Computed values

Crystal, Space group, Theory, Maximum on-site magnetic moment [μ_B], Saturation magnetization [T], Fermi-level spin polarization magnitude [%], "Lowest energy among non-FM spin configurations, referenced to FM [meV per magnetic atom]"
Mn2CoB2, P4/mbm, r2SCAN meta-GGA, 2.78, 1.78, 48, 95